First-principles data

- NiAs-type niobium monosulfide (P6₃/mmc): PBEsol resistivity times mean free path, ρλ (in the basal plane) 7.765 10⁻¹⁶ Ω m², resistivity times mean free path, ρλ (along c) 7.652 10⁻¹⁶ Ω m²
- Ba2Ca2As2O (I4/mmm): LDA (remark: doubtful: it includes the strain energy of another functional's geometry) formation energy -1.84 eV per atom